Calculated properties

[r2SCAN with spin-orbit coupling] Rb3HfSbS2 (#8): spin splitting at the valence edge in r2SCAN = 32 meV, Rashba coefficient of the valence edge in r2SCAN = 0.98 eV Å, share of the valence edge's spins on one axis in r2SCAN = 100 %, spin splitting at the conduction edge in r2SCAN = 20 meV, Rashba coefficient of the conduction edge in r2SCAN = 0.61 eV Å
[r2SCAN with spin-orbit coupling] Pb2HfO4 (#42): spin splitting at the valence edge in r2SCAN = 11 meV, Rashba coefficient of the valence edge in r2SCAN = 0.28 eV Å, share of the valence edge's spins on one axis in r2SCAN = 74 %, spin splitting at the conduction edge in r2SCAN = 108 meV, valley splitting of the valence edge in r2SCAN = 0.000 meV